Task: estimate the DFT-HSE06 result for the vacancy-O pair (V_Si–O_i) in 4H-SiC (4H polytype, charge +1, spin 1/2, on the hexagonal site of Si, about Cs symmetry, nucleus: C with 4 Si at 1.88 to 1.89 Å, 2.88 Å from the atom with the most spin, mean of 2 alike) (remark: a lower, rearranged state exists).
Answer: smallest-magnitude principal value of the ¹³C hyperfine tensor 15.2 MHz, intermediate-magnitude principal value of the ¹³C hyperfine tensor 15.4 MHz, principal ¹³C hyperfine coupling constant of largest magnitude 27.7 MHz and core spin-polarisation contribution to the ¹³C Fermi contact term -3.97 MHz